DFT results

1. gaseous C3H6F5NOSi (SMILES C[N+]1(C)O[Si-]1(F)(F)C(F)(F)F), from the crystal with space group Pnma, 4 formula units per primitive cell: rev-vdW-DF2 dipole moment 6.25 D, lowest harmonic wavenumber 35 cm-1, mean Si-F bond length 1.606 Å, mean Si-O bond length 1.667 Å, mean Si-C bond length 1.930 Å, mean Si-N bond length 2.027 Å
2. gaseous WCl5(OiPr), name: pentachloro(isopropoxo)tungsten: ωB97M-V without VV10//ωB97X-D3(BJ) dipole moment 5.04 D
3. neutral B atom interacting with a neutral Zn atom in vacuum, lowest-energy state found, μ > 0 for Zn(δ+) polarity: scalar-relativistic r²SCAN dipole moment (0.8 Å apart) 0.47 D, dipole moment (0.9 Å apart) 0.61 D, dipole moment (1 Å apart) 0.80 D, dipole moment (1.1 Å apart) 1.02 D, dipole moment (1.2 Å apart) 1.27 D, dipole moment (1.3 Å apart) 1.51 D
4. gaseous AuCl(PEt3): PBE0-D3(BJ) dipole moment 9.04 D, HOMO energy -6.97 eV, calculated HOMO-LUMO gap 6.44 eV, zero-point energy 531.2 kJ/mol, standard entropy at 298 K 497 J/(mol K), harmonic wavenumber of the strongest infrared band 3054 cm-1
5. gaseous Hf(C5H4SiMe3)(C7H7) (C5H4SiMe3 has SMILES C[Si](C)(C)c1cc[cH-]c1, C7H7 has SMILES C1=CC=C[CH-]C=C1), from the crystal with space group P21/c, 4 formula units per primitive cell, hypothetical packing copied from the Zr analogue: rev-vdW-DF2 dipole moment 2.11 D, lowest harmonic wavenumber 20 cm-1, mean Hf-C bond length 2.372 Å
6. neutral C atom interacting with a neutral Xe atom in vacuum, lowest-energy state found, μ > 0 for Xe(δ+) polarity: scalar-relativistic r²SCAN dipole moment (1 Å apart) 2.19 D, dipole moment (1.1 Å apart) 3.06 D, dipole moment (1.2 Å apart) 3.63 D, dipole moment (1.3 Å apart) 3.99 D, dipole moment (1.4 Å apart) 4.19 D, dipole moment (1.5 Å apart) 4.24 D
7. gaseous BCl2(SMe): PBE0-D3(BJ) dipole moment 2.26 D, HOMO energy -7.77 eV, calculated HOMO-LUMO gap 6.55 eV, zero-point energy 120.8 kJ/mol, standard entropy at 298 K 346 J/(mol K), harmonic wavenumber of the strongest infrared band 941 cm-1
8. gaseous Ti(NMe2)3(hmds), hmds: bis(trimethylsilyl)amido: PBE0-D3(BJ) dipole moment 1.41 D, HOMO energy -5.87 eV, calculated HOMO-LUMO gap 5.14 eV, zero-point energy 1246.1 kJ/mol, standard entropy at 298 K 810 J/(mol K), harmonic wavenumber of the strongest infrared band 880 cm-1
9. gaseous Bi(OtBu)3, from the crystal with space group P63, 6 formula units per primitive cell: rev-vdW-DF2 dipole moment 1.55 D, lowest harmonic wavenumber 23 cm-1, mean Bi-O bond length 2.101 Å
10. gaseous GaCl3(NMe3): PBE0-D3(BJ) dipole moment 6.59 D, HOMO energy -8.50 eV, calculated HOMO-LUMO gap 7.87 eV, zero-point energy 336.6 kJ/mol, standard entropy at 298 K 440 J/(mol K), harmonic wavenumber of the strongest infrared band 413 cm-1
11. gaseous Se(OH)2, name: dihydroxoselenium: ωB97M-V without VV10//ωB97X-D3(BJ) dipole moment 0.15 D
12. gaseous Zn2(C7H12NS2)4 (C7H12NS2 has SMILES S=C([S-])N1CCCCCC1), from the crystal with space group P21/c, 2 formula units per primitive cell: rev-vdW-DF2 dipole moment 0.00 D, mean Zn-S bond length 2.379 Å
13. an isolated pair of neutral Sb and Tl atoms, lowest electronic state found, positive if the Tl end is positive: scalar-relativistic r²SCAN dipole moment (1.5 Å apart) 0.98 D, dipole moment (1.6 Å apart) 1.20 D, dipole moment (1.8 Å apart) 1.58 D, dipole moment (2 Å apart) 1.94 D, dipole moment (2.2 Å apart) 1.02 D, dipole moment (2.4 Å apart) 1.56 D
14. gaseous SnF4(NCMe), name: (acetonitrile)tetrafluorotin: ωB97M-V without VV10//ωB97X-D3(BJ) dipole moment 9.74 D
15. gaseous IrH(acac)(NH2), acac: acetylacetonate: ωB97X-D3(BJ) dipole moment 4.49 D
16. gaseous SiEt: PBE0-D3(BJ) dipole moment 1.31 D, HOMO energy -4.90 eV, calculated HOMO-LUMO gap 2.29 eV, zero-point energy 165.8 kJ/mol, standard entropy at 298 K 289 J/(mol K), harmonic wavenumber of the strongest infrared band 3039 cm-1
17. gaseous Al(SiClF2)Cl2: ωB97X-D3(BJ) dipole moment 0.65 D
18. gaseous Si(vinyl)Cl, name: chloro(vinyl)silicon: ωB97M-V without VV10//ωB97X-D3(BJ) dipole moment 2.36 D
19. gaseous ZnCl(O2CH): PBE0-D3(BJ) dipole moment 2.46 D, HOMO energy -8.79 eV, calculated HOMO-LUMO gap 7.54 eV, zero-point energy 65.5 kJ/mol, standard entropy at 298 K 327 J/(mol K), harmonic wavenumber of the strongest infrared band 1614 cm-1
20. gaseous Ir(allyl)(CO)2, name: (allyl)dicarbonyliridium: ωB97M-V without VV10//ωB97X-D3(BJ) dipole moment 2.60 D
21. gaseous SnMe3(SiH3): PBE0-D3(BJ) dipole moment 0.91 D, HOMO energy -7.30 eV, calculated HOMO-LUMO gap 6.92 eV, zero-point energy 347.1 kJ/mol, standard entropy at 298 K 431 J/(mol K), harmonic wavenumber of the strongest infrared band 782 cm-1
22. gaseous InMeEt, name: ethyl(methyl)indium: ωB97M-V without VV10//ωB97X-D3(BJ) dipole moment 0.31 D
23. gaseous Nb(SiH3)I4: ωB97X-D3(BJ) dipole moment 0.71 D
24. gaseous Sn(CH2tBu)Cl3, name: trichloro(neopentyl)tin: ωB97M-V without VV10//ωB97X-D3(BJ) dipole moment 4.20 D
25. gaseous SnMeBr, name: bromo(methyl)tin: ωB97M-V without VV10//ωB97X-D3(BJ) dipole moment 2.86 D
26. gaseous V(nPr)Cl3: PBE0-D3(BJ) dipole moment 3.83 D, HOMO energy -7.48 eV, calculated HOMO-LUMO gap 3.77 eV, zero-point energy 254.6 kJ/mol, standard entropy at 298 K 438 J/(mol K), harmonic wavenumber of the strongest infrared band 465 cm-1
27. neutral O atom interacting with a neutral Ge atom in vacuum, lowest-energy state found, μ > 0 for Ge(δ+) polarity: scalar-relativistic r²SCAN dipole moment (1 Å apart) -0.04 D, dipole moment (1.1 Å apart) 0.63 D, dipole moment (1.2 Å apart) 1.20 D, dipole moment (1.3 Å apart) 1.72 D, dipole moment (1.4 Å apart) 2.21 D
28. gaseous Si(OCH3)2(Si(OH)3)(CH2CH2CH3): ωB97X-D3(BJ) dipole moment 1.68 D
29. gaseous Co(C8H12)(C9H7) (C8H12 has SMILES CC1=C(C)C(C)=C1C, C9H7 has SMILES c1cc[c-]2cccc2c1), from the crystal with space group P21, 2 formula units per primitive cell: rev-vdW-DF2 dipole moment 1.85 D, lowest harmonic wavenumber 4 cm-1, mean Co-C bond length 2.023 Å
30. neutral Rb atom interacting with a neutral Sb atom in vacuum, lowest-energy state found, μ > 0 for Sb(δ+) polarity: scalar-relativistic r²SCAN dipole moment (1.3 Å apart) -6.20 D, dipole moment (1.4 Å apart) -6.30 D, dipole moment (1.5 Å apart) -6.37 D, dipole moment (1.6 Å apart) -6.44 D, dipole moment (1.8 Å apart) -6.60 D, dipole moment (2 Å apart) -6.84 D
31. gaseous CI, name: iodomethylidyne radical: ωB97M-V without VV10//ωB97X-D3(BJ) dipole moment 1.76 D
32. gaseous Fe(CO)2(NO)2, name: dicarbonyldinitrosyliron: ωB97M-V without VV10//ωB97X-D3(BJ) (remark: spin-contaminated) dipole moment 1.60 D